Simulation summary

monoclinic Sr2Sn(OH)8 [P2_1/c], (0 1 0) facet by r²SCAN -> surface energy γ 0.42 J/m2
AlB2-type TiB2 [P6/mmm], (10-11) surface by GGA-PBEsol -> surface energy γ 3.50 J/m2
La4Pt3Te [Cmcm], (010) surface by r²SCAN -> surface energy γ 0.25 J/m2
monoclinic Zr8C3O2 [C2/m], (1 0 0) facet by r²SCAN -> surface energy γ 1.60 J/m2
orthorhombic Fe5Pt6Al [Cmmm], (1 3 2) facet by r²SCAN -> surface energy γ 1.74 J/m2
rhombohedral Ti5Sn2N3 [R-3m], (01-12) facet by r²SCAN+rVV10 -> surface energy γ 1.58 J/m2
triclinic Au3Ga(NO2)4(NO3)16 [P-1], (1 1 0) facet by r²SCAN+rVV10 -> surface energy γ 0.23 J/m2
CuInSiTe4 [I-4], (114) surface by r²SCAN+rVV10 (remark: may be polar) -> surface energy γ 0.58 J/m2
monoclinic AgSn2Se3 [C2/m], (0 1 0) facet by r²SCAN+rVV10 -> surface energy γ 0.43 J/m2
monoclinic W3I7 [C2/c], (0 1 0) facet by r²SCAN -> surface energy γ 0.03 J/m2
triclinic CNSOF5 [P-1], (1 0 2) facet by r²SCAN+rVV10 -> surface energy γ 0.13 J/m2
hexagonal Sc2AsS [P6_3/mmc], (10-10) facet by r²SCAN -> surface energy γ 0.95 J/m2
hexagonal SrAcAl [P6_3/mmc], (11-24) facet by r²SCAN -> surface energy γ 0.71 J/m2
hexagonal Fe3GaGe2 [P6/mmm], (10-10) facet by r²SCAN -> surface energy γ 1.63 J/m2
Hf3Ge [P42/n], (210) surface by r²SCAN -> surface energy γ 2.02 J/m2
tetragonal V4Ga2N [I4_1/amd], (1 0 0) facet by r²SCAN -> surface energy γ 1.78 J/m2